First-principles data

HSE06 hybrid DFT gives LiNbIrTl (F-43m) an energy of formation of -0.32 eV per atom.

r2SCAN meta-GGA gives tetragonal ScZrBi (#139) (-4.5% biaxial strain in the (110) plane, other dimensions held) a mean distance to the nearest neighbour of 2.864 Å, a shortest distance from Bi to its first shell of neighbours of 2.864 Å and a longest distance from Bi to its first shell of neighbours of 3.056 Å.

HSE06+BSE predicts that hexagonal PF₃ (#173) (at 3 GPa) has a binding energy of the lowest direct exciton of 2.100 eV, an energy of the lowest bright exciton of 5.418 eV and a refractive index at 589 nm with excitons of 1.638.

TASK gives cubic SrO (#221) (remark: doubtful) a hole mass (harmonic mean over directions) of 1.135 m_e.

r2SCAN meta-GGA gives rhombohedral Mo₂Co₃Ag₂ (#160) (on the lattice of Ti2Co3Ag2) a density of states within about 0.2 eV of the Fermi level of 0.786 states/eV per atom, a spin polarisation near the Fermi level of -25.06 % and a largest spin moment on one atom of 2.055 μB.

r²SCAN+D3(BJ) gives Kr (P63/mmc) an elastic constant C13 of 1.35 GPa, an elastic constant C33 of 6.75 GPa, an elastic constant C44 of 1.64 GPa and a Poisson's ratio (Hill average) of 0.249.

rev-vdW-DF2 gives triclinic P₈TeSe₁₁ (#1) a mean electron mass of 0.71 electron masses.

PET-OMat-S (machine-learned potential) predicts that triclinic Pd₄Ge (#2) has a volume of 15.3 Å³ per atom.

HSE06 hybrid DFT predicts that orthorhombic AlO (#44) (-2% biaxial strain in the (010) plane) has a calculated band gap of 3.02 eV.

DFT (PBEsol) gives tetragonal LaCoAs (#109) a bulk modulus of 113 GPa.

DFT (PBEsol) gives tetragonal CuInOTe (#129) a volume of 17.9 Å³ per atom.

HSE06 hybrid DFT gives FeCl2 (R-3m) a largest spin moment on one atom of 3.661 μB. In experiments on it, the ordered moment is 4.4 μB (hexagonal, for Fe, neutron diffraction).